Computed values

an O vacancy with added S near the interface of amorphous SiO2 on amorphous InGaZnO4, 1.6 Å into the amorphous SiO2 from interface 1; HISS (remark: one site in one model; a metastable level in HSE06; the same calculation in HSE06 missed its lab check); transition level above valence band of amorphous InGaZnO4 (+2/+1): 1.80 eV; transition level above valence band of amorphous InGaZnO4 (+1/0): 1.16 eV